DFT results

SnCdZn4O6 (space group R3)
functional: MS2
remark: doubtful: it includes the strain energy of another functional's geometry
E_form: -1.32 eV/atom

YSc2GaN4 (space group No. 139)
functional: DFT-PBEsol
remark: doubtful: it includes the strain energy of another functional's geometry
E_form: -1.41 eV/atom